Computed values

Formula, Space group, System, Method, Remark, Result
orthorhombic Ba₂ZnBi₂, Ibam, +3% biaxial strain in the (010) plane, HSE06@PBE, "doubtful: the step to a band edge, which was taken from another method's bands, may not hold here", calculated minimum direct band gap 0.759 eV
KLiTi4O8, F-43m, -, PBE, -, density of states N(E) averaged over approximately EF ± 0.4 eV 0.371 states/eV per atom
cubic Cs₂SnBr₆, -, -, revPBE, -, volume 45.4 Å^3/atom
tetragonal ZrWO₅, I4mm, -, PBEsol, -, volume 19.5 Å^3/atom